Task: estimate the r²SCAN result for Hf1 O4 W1 (space group No. 12) (remark: doubtful: it includes the strain energy of another functional's geometry).
Answer: E_f -2.70 eV atom⁻¹

Task: estimate the r2SCAN+D3(BJ)-ATM result for Sr2ZrTiO6 (space group I4/m) (+1% uniaxial strain along [001], other dimensions held).
Answer: direction-averaged optical dielectric constant 4.850, static refractive index n(0) averaged over directions 2.202 and optical anisotropy Δn (ne − no) 0.008